Simulation summary

Q: What does rev-vdW-DF2//r²SCAN+rVV10 give for HCl adsorbed on GaN(0001), with H on three in four of the top Ga atoms (coverage 0.95 per nm², reacted: split into Cl (on Ga) and H2 (with H from the surface, unbound), 1 Cl-H bond opened) (remark: not checked against measurements; the slab has an unscreened polarization field; other products may be lower)?
A: The reactive adsorption energy from the gas (negative if exothermic) is -1.30 eV.

Q: What does r²SCAN+rVV10 give for butanal adsorbed on dried amorphous SiO2, with strained, exposed Si and 1.4 free OH per nm² (coverage 0.69 per nm², reacted: its O on 1 Si, 1 of its C on 1 O, inserted into a surface bond, and in the surface 1 Si-O bond opened) (remark: this method missed its lab check; one small patch, and a learned potential made the glass; the surface is metastable, as it has a lower form; other products may be lower)?
A: The reactive adsorption energy from the gas (negative if exothermic) is -2.50 eV.

Q: What does rev-vdW-DF2 give for CO2/W(110), clean surface (coverage 0.88 per nm², reacted: split into CO (on W) and O (on W), 1 C-O bond opened) (remark: the same calculation in r2SCAN+rVV10 missed its lab check; other products may be lower)?
A: The reactive adsorption energy from the gas (negative if exothermic) is -3.23 eV.

Q: What does RPBE give for HBr on a (2×2)-O overlayer at fcc hollows on Ir(111), θ_O = 1/4 ML (coverage 0.98 per nm², reacted: split into Br (on Ir) and H (on O), 1 Br-H bond opened) (remark: not checked against measurements; other products may be lower)?
A: The reactive adsorption energy from the gas (negative if exothermic) is -0.68 eV.

Task: estimate the ωB97M-V//r²SCAN+rVV10 result for CF2 adsorbed on Si(100)-(2×1), with one Cl on each dimer atom (coverage 0.85 per nm², reacted: its C on 2 Si, inserted into a surface bond, and in the surface 1 Si-Si bond opened) (remark: not checked against measurements; other products may be lower).
Answer: reactive adsorption energy from the gas (negative if exothermic) -2.16 eV

Q: What does rev-vdW-DF2//r²SCAN+rVV10 give for B2H6 adsorbed on hydroxylated monoclinic ZrO2(-111), with 4.5 bridging OH per nm² (coverage 0.75 per nm², reacted: 1 of its B on 1 O, 1 of its H on 1 Zr, 1 of its B on 1 Zr, rearranged, and in the adsorbate 1 B-H bond opened, and in the surface 1 Zr-O bond opened and 1 Zr-O bond formed) (remark: not checked against measurements; other products may be lower)?
A: The reactive adsorption energy from the gas (negative if exothermic) is -1.02 eV.

Q: What does RPBE-D3//r²SCAN+rVV10 give for H2S on the (111) face of fluorinated bixbyite Y2O3 with 3.1 bridging F/nm² (coverage 0.52 per nm², reacted: split into SH (on Y) and H (on O), 1 S-H bond opened) (remark: not checked against measurements; other products may be lower)?
A: The reactive adsorption energy from the gas (negative if exothermic) is -1.59 eV.

Q: What does rev-vdW-DF2 give for Si(nPr)Cl3 adsorbed on bare Mo(110) (coverage 0.89 per nm², reacted: split into SiC3H7 (on Mo) and 3 × Cl (on Mo), 3 Si-Cl bonds opened) (remark: the same calculation in r2SCAN+rVV10 missed its lab check; other products may be lower)?
A: The reactive adsorption energy from the gas (negative if exothermic) is -5.46 eV.

Task: estimate the rev-vdW-DF2 result for the ZnEt2/Ti(0001) adsorption system with no coadsorbates (coverage 0.84 per nm², reacted: split into ZnC2H5 (on Ti), C2H2 (on Ti) and 3 × H (on Ti), 1 Zn-C and 3 C-H bonds opened) (remark: the same calculation in r2SCAN+rVV10 missed its lab check; the program warned about an electronic state; other products may be lower).
Answer: reactive adsorption energy from the gas (negative if exothermic) -5.28 eV

Task: estimate the ωB97M-V//r²SCAN+rVV10 result for SiH2Cl2 on the clean bixbyite In2O3(111) surface (coverage 0.56 per nm², reacted: split into SiH2Cl (on O) and Cl (on In), 1 Si-Cl bond opened) (remark: not checked against measurements; other products may be lower).
Answer: reactive adsorption energy from the gas (negative if exothermic) -3.24 eV

Q: What does rev-vdW-DF2 give for SiH4/Ni(111), clean surface (coverage 1.20 per nm², reacted: split into SiH3 (on Ni) and H (on Ni), 1 Si-H bond opened) (remark: the same calculation in r2SCAN+rVV10 missed its lab check)?
A: The reactive adsorption energy from the gas (negative if exothermic) is -2.20 eV.

Q: What does rev-vdW-DF2 give for H2S adsorbate on a clean RuAl(110) substrate (coverage 1.00 per nm², reacted: split into S (on Al and Ru) and 2 × H (on Ru), 2 S-H bonds opened) (remark: the same calculation in r2SCAN+rVV10 missed its lab check; other products may be lower)?
A: The reactive adsorption energy from the gas (negative if exothermic) is -3.45 eV.